Simulation summary

[r²SCAN] W, point defect Cu_{W} (remark: the same calculation in PBEsol missed its lab check): elastic dipole P, with Pij = P δij (positive for expansion of the host) = -6.1 eV
[r²SCAN] 3C-CSi in F-43m, point defect O_{C}, lowest-energy configuration for each charge state (remark: not checked against measurements): one third of the trace of the isotropic elastic dipole tensor, Tr(P)/3, in the +2 charge state with the Fermi energy at the valence-band edge (positive if the defect expands the lattice) = -1.8 eV
[HSE] BN in F-43m, point defect Ni_{B}, lowest-energy configuration for each charge state (remark: not checked against measurements): principal value of the isotropic elastic dipole tensor, P, for q = 0 (positive = expansive) = 21.5 eV
[HSE] Si, point defect Agᵢ, lowest-energy configuration for each charge state: one third of the trace of the isotropic elastic dipole tensor, Tr(P)/3, in the +1 charge state with the Fermi energy at the valence-band edge (positive if the defect expands the lattice) = 8.8 eV
[HSE] zinc-blende SiGe in F-43m, interstitial Co, an ordered alloy, in its lowest form at each charge (remark: the spin is unsure; not checked against measurements): principal value of the isotropic elastic dipole tensor, P, for q = 0 (positive = expansive) = 2.8 eV
[GGA-PBEsol] Al, vanadium on a lattice site (remark: this method missed its lab check): elastic dipole P, with Pij = P δij (positive for expansion of the host) = -3.2 eV
[RPBE] B2 AlNi in Pm-3m, point defect Cu_{Al} (remark: not checked against measurements): elastic dipole P, with Pij = P δij (positive for expansion of the host) = -1.3 eV
[r²SCAN] rock salt CTi, point defect Cu_{Ti} (remark: not checked against measurements): elastic dipole P, with Pij = P δij (positive for expansion of the host) = -1.3 eV
[r²SCAN] Ag in Fm-3m, vacancy of Ag, in the lowest form on its migration path (remark: the same calculation in PBEsol missed its lab check): elastic dipole P, with Pij = P δij (positive for expansion of the host) = -3.7 eV
[GGA-PBEsol] Au, point defect Cr_{Au} (remark: this method missed its lab check): elastic dipole P, with Pij = P δij (positive for expansion of the host) = -2.4 eV
[GGA-PBEsol] fcc Co, point defect Au_{Co} (remark: the same calculation in RPBE missed its lab check): elastic dipole P, with Pij = P δij (positive for expansion of the host) = 10.5 eV
[r²SCAN] MgO, point defect Hᵢ, in the lowest-lying minimum on its diffusion path (remark: not checked against measurements): one third of the trace of the isotropic elastic dipole tensor, Tr(P)/3, in the -1 charge state with the Fermi energy at the valence-band edge (positive if the defect expands the lattice) = 11.6 eV